Compound & Case & Method & Remark & Result \\
\hline
isolated copper adatom on the (111) surface of iridium subjected to 1.5% tensile biaxial strain & - & PBEsol & not checked against measurements & hopping barrier along the easiest diffusion direction 0.164 eV \\
HCl on N-precovered Mo(110) (8.0 N/nm²) & periodic surface cell of 1.12 square nanometres & rev-vdW-DF2 & this method missed its lab check on clean surfaces; an adsorbed state may be short-lived & adsorption energy E$_{ads}$ (negative = bound) -0.31 eV \\
pseudomorphic gold on a bare ZrN (100) surface & - & r2SCAN+rVV10 & - & epitaxial strain vs. relaxed fcc (100) of the film material (tension > 0) 11.6 %; in-plane misfit strain with respect to bcc (100) of the same atomic volume (positive in tension) -0.6 % \\
gas-phase reaction Al(OEt)3 + NH3 → Al(NH2)(OEt)2 + EtOH & - & transition-state theory on CCSD(T)//PBE0-D3(BJ) & not checked against measurements; the saddle lies below the separated products; the reactants first form a complex; the barrier from the reactants' complex may be much higher & log10 of the pseudo-first-order rate constant in s⁻¹ at 100 Pa of co-reactant and 200 °C 3.8; log10 of the pseudo-first-order rate constant in s⁻¹ at 100 Pa of co-reactant and 300 °C 4.7; log10 of the pseudo-first-order rate constant in s⁻¹ at 100 Pa of co-reactant and 400 °C 4.3 \\
Sn filling a single Rh vacancy 0.5 Å beneath the MnP-type RhSi(011) surface with Si termination & axis convention b < a < c, Sn relaxes away from the substitutional site & BEEF-vdW on rescaled rev-vdW-DF2 geometries & the same calculation in rev-vdW-DF2 missed its lab check on pure metals; reference state: a whole plane shifted sideways, so it may depend on the slab's size & segregation energy E$_{seg}$ with respect to the same type of site at a depth of 3.3 Å (negative if this site is favoured) -1.70 eV \\
wurtzite AlN co-doped with Mg (16.7% of cation sites) and Ti (16.7% of cation sites) & (0001) film, equibiaxial strain -3%, one SQS realization, cell contents Al$_{32}$Mg$_8$Ti$_8$N$_{48}$ & r2SCAN+rVV10 & this method missed its lab check & kt2 (electromechanical coupling) 3.5 % \\
gaseous HfBr4 & - & PBE0-D3(BJ) & - & dipole moment (magnitude) 0.00 D; HOMO energy level -8.84 eV; calculated HOMO-LUMO gap 6.58 eV; ZPE 8.3 kJ/mol; S°(298 K) 402 J/(mol K) \\
B2 PdCu & - & RPBE & not checked against measurements & ρλ at constant λ 10.2 ×10⁻¹⁶ Ω m² \\